First-principles data

the reaction SiH2CH2CHCH2* → CH2CHCH2* + SiH2* on Co/Si-terminated CoSi(100)
functional: rev-vdW-DF2
transition-state C–Si bond length for the bond being broken: 2.32 Å
ν‡ (magnitude of the imaginary frequency, fixed slab): 189 cm⁻¹
net adsorbate charge at the transition state from Bader analysis: -0.31 e
ΔZPE‡ (forward): -0.03 eV